First-principles data

## bare GaN (101̄0) substrate, surface Ga atom (bonded to 3 N, and to C of the adsorbate; 0.1 Å above the adsorbate-free surface's top heavy atom) beside intact adsorbed C2H4, coverage 1.01 per nm²
PBEsol ΔSCF on r2SCAN+rVV10 geometries results
remark: its lab check passed, but had no case like this; its calibration, in a metal, may not carry over
Ga 2p3/2 core-level binding energy (CLBE, from the surface's pre-adsorption vacuum level, aligned to one measured peak): 1121.57 eV

## hydroxylated β-Ga₂O₃(010) surface with 5.8 terminal and 5.8 bridging OH groups per nm², surface Ga atom (bonded to 5 O, and to O of the adsorbate; 1.7 Å below the adsorbate-free surface's top heavy atom) beside the adsorbed product of the step O-ZnEt* + H2O → O-Zn(OH)* + C2H6 (earlier: ZnEt2 binds at O-H and loses Et as C2H6), coverage 0.73 per nm²
HSE06 ΔSCF on r2SCAN+rVV10 geometries results
remark: its lab check passed, but had no case like this; its calibration, in a metal, may not carry over; the product may have lower forms
Ga 2p3/2 core-level binding energy (CLBE, from the surface's pre-adsorption vacuum level, aligned to one measured peak): 1122.74 eV